orthorhombic Cu5 O10 Rb4 (Fmmm, No. 69) / r²SCAN / highest magnetic moment on any atom 0.09 Bohr magnetons / saturation magnetisation μ_0M_s 0.04 T / Fermi-level spin polarization magnitude 98 % / min(E_non-FM) − E_FM 9 meV per magnetic atom
thortveitite-type indium disilicate / r²SCAN / heat of formation -2.51 eV/atom
trigonal Br6 Fe1 Ir1 (P-31c, No. 163) / a test of r2SCAN+U+rVV10's magnetic order (no splitting calculated) / mean altermagnetic spin-splitting energy calculated with the HSE06 hybrid functional 0.000 eV
orthorhombic Ba1 Er2 Se4 (Pnma, No. 62) / HSEsol / volumetric mass density 6.80 g/cm³ / energy relative to competing phases -63 meV per atom; vs measured: density 6.48 g/cm³ (CaFe2O4 type, pycnometric)
orthorhombic B4 Os1 V3 (Pmm2, No. 25) / GGA-PBE / volumetric mass density 8.59 g/cm³ / energy relative to competing phases 108 meV per atom / cohesive energy of the solid 6.81 eV/atom / density of states at the Fermi level 0.64 per eV per atom
tetragonal Ba1 Ge3 Ni1 (I4mm, No. 107) / r²SCAN / net magnetization 0.00 μB per atom
K3PdH5 (P4/mbm) / GGA-PBE / volumetric mass density 2.34 g/cm³ / energy relative to competing phases 7 meV per atom / cohesive energy of the solid 2.23 eV/atom
monoclinic Li4 O6 Ti1 Zr1 (C2, No. 5), gap: G0W0, wavelength: 589, thickness: 500 / r2SCAN with independent particles and G0W0's gap, at long wavelengths / n(0) (IPA) 1.96 / zero-frequency birefringence at the independent-particle level 0.077
monoclinic O4 Ti1 U1 (C2/c, No. 15) / r²SCAN / volumetric mass density 7.97 g/cm³ / cohesive energy of the solid 7.07 eV/atom
orthorhombic Cu2 F6 K1 (Ima2, No. 46) / a test of r2SCAN's magnetic order (no splitting calculated) / mean altermagnetic spin-splitting energy calculated with the HSE06 hybrid functional 0.000 eV
monoclinic Ba1 Fe1 O4 Si1 (P2_1, No. 4) / r2SCAN+U / volume 15.2 Å³/atom
orthorhombic La1 Na1 O4 Ti1 (Ama2, No. 40) / HSE / calculated band gap 5.84 eV
monoclinic MnF3 (manganese(III) fluoride) (C2/c, No. 15) / r2SCAN+U+rVV10 / net magnetization 1.00 μB per atom
NdMnPt3B (P6/mmm) / r²SCAN (remark: 4f moments left out) / net magnetization 0.71 μB per atom
rhombohedral Fe1 Mn1 Na1 O6 Os1 (R3, No. 146) / r²SCAN / volumetric mass density 6.65 g/cm³ / energy relative to competing phases 87 meV per atom / cohesive energy of the solid 5.00 eV/atom / density of states at the Fermi level 0.17 per eV per atom
monoclinic H1 Lu2 Nb1 O6 (P2_1, No. 4) / GW (G0W0@r2SCAN) / calculated band gap 5.92 eV
orthorhombic As3 Co1 Fe2 (Cmc2_1, No. 36) / r²SCAN / net magnetization 0.00 μB per atom
hexagonal CsNiF3 (P63/mmc) / r²SCAN (remark: the magnetic order is undecided) / net magnetization 0.40 μB per atom; vs measured: CsNiF3 (phase not stated): saturation moment per atom 0.12 μB (4.2 K, not the form ordering near 2.7 K)
monoclinic F6 Fe1 K1 Rb2 (P2_1/c, No. 14) / r2SCAN+U (remark: the magnetic order is undecided) / highest magnetic moment on any atom 4.10 Bohr magnetons / saturation magnetisation μ_0M_s 0.33 T / min(E_non-FM) − E_FM 0.0 meV per magnetic atom
triclinic Cu(NO3)2 (copper nitrate) (P-1, No. 2) / r2SCAN+rVV10 / calculated band gap 1.37 eV
NbNi3Zn2As3 (Imm2) / r²SCAN / heat of formation -0.36 eV/atom
CaMnTc2O6 (R3) / r2SCAN+U / highest magnetic moment on any atom 4.19 Bohr magnetons / saturation magnetisation μ_0M_s 0.51 T / min(E_non-FM) − E_FM -182 meV per magnetic atom
RaCd2As2 (Pnma) / r2SCAN+rVV10 / net magnetization 0.00 μB per atom
TlBO3 (R-3c) / r²SCAN / net magnetization 0.00 μB per atom